Computed values

[rev-vdW-DF2] Ti₄W in P2₁/m, no. 11, (010)-oriented surface, 4.6 Å film: electronic DOS in a window of about ±0.2 eV centered on the Fermi energy = 1.881 states/eV per atom
[r2SCAN+D3(BJ)-ATM] Mo6PtAl in P-4m2, neutral O interstitial, 32-atom cell, from the pure elements: formation energy E_f = 0.11 eV
[r2SCAN] W₄Mo₂C₃ in Cm, no. 8: unit-cell edge length a = 5.229 Å, length of lattice vector b = 9.038 Å, unit-cell parameter c = 4.744 Å
[HSE06] Co₂Pt₄Ni₃ in C2/m, no. 12 (remark: doubtful: it includes the strain energy of another functional's geometry): formation energy = -0.35 eV per atom